Simulation summary

We ran DFT (r2SCAN) on In on C's site at the coherent twin boundary on (111) in C (space group Fd-3m) (charge 0, with its carrier, as in a heavily doped crystal) and found that its magnetic moment of In (on the site nearest the fault plane) is 0.13 μB and its magnetic moment of In (far from the fault) is 0.13 μB.